With vdW-DF2, we obtain for HI adsorbed on bare Ir(111) (coverage 0.98 per nm², intact) (remark: at best metastable, as a reacted form is lower in r2SCAN+rVV10) a shortest bond from adsorbate I to surface Ir of 2.92 Å.